Simulation summary

RbBiAl2O6 (C2/m) was studied in r²SCAN+rVV10, where its bulk modulus equals 65 GPa. LiCoAlH5 (P4/nmm) was studied in HSE06 hybrid DFT, where its computed least direct gap equals 1.73 eV. Bi2CoTcO6 (R3) was studied in r2SCAN meta-GGA, where its largest atomic moment equals 2.48 μB, its magnetisation equals 0.00 T and its lead of parallel spins over the best other order equals -60 meV per magnetic atom. Within GGA-PBE, BaAu2 (P6/mmm) is found to have a density of 10.11 g/cm³, an energy above competing phases of -129 meV/atom, a cohesive energy of 3.42 eV/atom and a states at Fermi level of 0.30 per eV per atom.